## a-InGaZnO₄ at a low density of 5.53 g/cm³, O atom (bonded to 2 Ga and 1 Zn at 1.83 to 2.01 Å), quenched structure 1, no defects
LAK on r2SCAN geometries results
remark: such values missed their lab check; a learned potential made the glass
oxygen-17 quadrupolar coupling C_Q: 4.92 MHz